* TiPdAu in No. 107, biaxially strained by -1.5% in the (110) plane: vdW-DF-cx density of states within about 0.2 eV of the Fermi level 0.500 states/eV per atom, mean Fermi velocity 3.770 10⁵ m/s, energy relative to the unstrained cell 9.011 meV/atom, mean in-plane stress, positive in tension -6.470 GPa
* PbCr2O6 in P-31m: DFT (PBEsol) density of states within about 0.2 eV of the Fermi level 0.476 states/eV per atom, spin polarisation near the Fermi level 93.87 %, shear modulus (Hill average) 46.45 GPa, Young's modulus (Hill average) 119.6 GPa, elastic constant C11 232.9 GPa, elastic constant C12 114.0 GPa
* Re6AlGe in Pm-3: r2SCAN+SOC density of states within about 0.2 eV of the Fermi level 0.742 states/eV per atom
* LaAlGe (lanthanum aluminum germanide) in No. 109: r2SCAN meta-GGA density of states within about 0.2 eV of the Fermi level 0.190 states/eV per atom